CoTiTa₂O₈ (space group No. 71) by r2SCAN+U => lowest optical vibration at Γ -34 cm⁻¹
BiAsO₃ (space group No. 4) by r2SCAN+D4 => lowest optical vibration at Γ 55 cm⁻¹, highest vibration at Γ, with the longitudinal shift 749 cm⁻¹, static permittivity across the layers 12.34